Simulation summary

According to PET-MAD-S 1.6 (machine-learned potential), ZrWC (Fmmm) has a volume of 13.2 Å³ per atom. According to PBEsol, ordered Cd₀.₂Mg₀.₈S₀.₆Se₀.₄ (R3m, no. 160) has a volume of 24.4 Å³ per atom.